r2SCAN meta-GGA run on non-crystalline InGaZnO4 formed by cooling at 270 kelvin per picosecond, Ga atom (bonded to 5 O; to 4 O without the defect; 2.51 Å from the defect) at interstitial H (charge -1; as a hydroxyl; nearest metals Zn at 2.1 Å, Ga at 2.3 Å, Ga at 2.5 Å, In at 2.9 Å and In at 3.2 Å) (remark: not checked against measurements; a learned potential made the glass; metals trap two of the electrons, and in HSE06 such forms are almost never as stable as charge +1; includes a lasting rearrangement of the glass; without the cell's charged background, about 0.2 eV higher per unit of positive charge; with the core hole its sign may differ) finished: initial-state Ga 1s binding-energy shift (relative to its element's mean in the defect-free film) = -0.27 eV, initial-state Ga 1s binding-energy shift (relative to the same atom without the defect) = -0.30 eV